Computed values

formula; symmetry; system; functional; result
Au3Ge4La2Mn; P-4m2; -; DFT (r2SCAN); "lattice constant a 4.411 Å; cell parameter along the c axis 10.71 Å"
GaMg6Zn; Fmmm; -; DFT (r2SCAN); "lattice constant a 6.400 Å; unit-cell edge length b 8.123 Å; cell parameter along the c axis 12.45 Å"
Mg4SrZn; Pmma; -; DFT (r2SCAN); "lattice constant a 8.613 Å; unit-cell edge length b 4.462 Å; cell parameter along the c axis 7.966 Å"
CGe7Si8; Pm; Sn atom occupying a Si lattice site (site 3 of 8), 1-in-16 replacement; DFT (r2SCAN); "lattice constant a 6.665 Å; unit-cell edge length b 3.852 Å; cell parameter along the c axis 12.77 Å; average of the 4 shortest interatomic distances from the doping site 2.516 Å; relative change in volume per atom 2.084 %"
AlB2Mn2; P4/mbm; Re atom occupying a Mn lattice site, 1-in-12 replacement; DFT (PBEsol); "lattice constant a 5.580 Å; cell parameter along the c axis 2.826 Å; average of the 6 shortest interatomic distances from the doping site 2.231 Å; relative change in volume per atom 2.043 %"
orthorhombic AsCu3S4; -; Ir atom occupying an As lattice site, 1-in-4 replacement; DFT (r2SCAN); "lattice constant a 7.368 Å; unit-cell edge length b 6.387 Å; cell parameter along the c axis 6.119 Å; average of the 4 shortest interatomic distances from the doping site 2.238 Å; relative change in volume per atom -0.546 %"
In14Ni3Pd3; R3m; Pb atom occupying an In lattice site (next to 4 In and 3 Ni), 1-in-28 replacement; DFT (r2SCAN); "lattice constant a 13.24 Å; cell parameter along the c axis 8.103 Å; average of the 7 shortest interatomic distances from the doping site 2.939 Å; relative change in volume per atom 0.593 %"
Ba2LaNbO6; C2/m; In atom occupying a Nb lattice site, 1-in-4 replacement; DFT (r2SCAN); "lattice constant a 10.57 Å; unit-cell edge length b 6.109 Å; cell parameter along the c axis 6.188 Å; average of the 6 shortest interatomic distances from the doping site 2.132 Å; relative change in volume per atom 0.934 %"
SiN2; Pa-3; Ni substituting for N, 1 in 32; DFT (r2SCAN); "lattice constant a 4.483 Å; ⟨d_NN⟩ at the dopant site 1.747 Å; relative change in volume per atom 2.928 %"
Ti3Ga2O; P4132; Hg substituting for Ga, 1 in 8; DFT (r2SCAN); "lattice constant a 6.861 Å; average of the 12 shortest interatomic distances from the doping site 2.827 Å; relative change in volume per atom 1.647 %"
NbS5Se5W4; -; Br atom occupying a Se lattice site (site 1 of 5) in a sheet, 1-in-10 replacement; DFT (r2SCAN); "lattice constant a 3.288 Å; unit-cell edge length b 28.40 Å; thickness d from the bottommost to the topmost atom 3.594 Å; average of the 3 shortest interatomic distances from the doping site 2.633 Å; change in the in-plane area per atom -0.248 %"
Hf2TiSi2; C2/m; -; DFT (r2SCAN); "lattice constant a 10.82 Å; unit-cell edge length b 3.756 Å; cell parameter along the c axis 9.694 Å; volumetric mass density 8.820 g/cm³; mean distance to the closest neighbouring atom 2.530 Å; β angle of the conventional unit cell 118.2 deg"